DFT results

AlFeCr2 [Pmmm, No. 47]
functional: r2SCAN
remark: doubtful: it relaxed to a cell whose proportions differ from the given one's by over 8%; without LO-TO splitting
top zone-centre optical mode: 364 1/cm

LuBi2O4F [C2/m, No. 12]
functional: r2SCAN+D3(BJ)-ATM
remark: without LO-TO splitting
top zone-centre optical mode: 542 1/cm

FeCu3 [P4/mmm]
functional: vdW-DF-cx
net magnetic moment μ: 0.00 Bohr magnetons per atom

TaZrN2 [Pmc21]
functional: HSE06
DOS within ~0.2 eV of EF: 0.201 states/eV per atom

ordered Mg0.5Zn0.5O [Pmn2_1, No. 31], +1.6% (001) biaxial strain
functional: LDA
volume: 12.0 A^3/atom

3R-NbS2, strained +1.5% in shear between [11-20] and [1-100]
functional: GFN1-xTB (tight binding)
lowest zone-centre optic mode frequency (negative when imaginary): 153.8 1/cm

CdMg2CaO4 [Cmmm, No. 65], -3% (001) biaxial strain
functional: PBEsol
remark: without LO-TO splitting
top zone-centre optical mode: 599 1/cm

InAl5As6 [P-31m, No. 162], -3% uniaxial strain parallel to [1-100]
functional: HSE06
calculated energy band gap: 0.00 eV